Computed values

- bare Ru(0001) vs. methylated a-SiO2 as a SiOCH model (2.8 nm⁻² Si-CH3, 1.4 nm⁻² OH), initial uptake of bis(ethylcyclopentadienyl)ruthenium after the inhibitor butylamine (100 Pa; a full layer wherever it stays), precursor at 10 Pa: transition-state theory on optB88-vdW//r2SCAN+rVV10 (no better than guessing on published processes) (remark: r2SCAN+rVV10 missed its lab check on sticking probabilities; first steps on ideal surfaces, not a film's selectivity; one patch of a glass that a learned potential made; the slab may have a lower form; this approach missed its lab check on selectivity; uptake on Ru(0001) is rough; uptake on SiOCH may be too high) log10 of the uptake rate on Ru(0001) over that on SiOCH (250 °C) 8.8, log10 of the uptake rate on Ru(0001) over that on SiOCH (350 °C) 6.6